DFT (PBEsol) gives tetragonal CaAg2Ga4 (I4/mmm) (remark: without LO-TO splitting) a highest phonon wavenumber at q = 0 (without LO–TO splitting) of 218 cm⁻¹.

DFT-LDA predicts that Heusler Co2MnTi (Fm-3m) has a ΔHf of -0.22 eV/atom.

hybrid DFT (HSE06) predicts that cubic Fe3GaN (Pm-3m) (remark: doubtful: it includes the strain energy of another functional's geometry) has a ΔHf of 0.68 eV/atom.

SevenNet-0 (machine-learned potential) predicts that cubic Ba4Pt (Pm-3m) has a ΔHf of -0.40 eV/atom.